Calculated properties

At the r2SCANh level, galena (PbS) shows a formation energy from the elements of -0.66 eV/atom. As measured, it has a formation enthalpy of -98.3 kJ/mol, or -0.509 eV/atom (rocksalt, 300 K).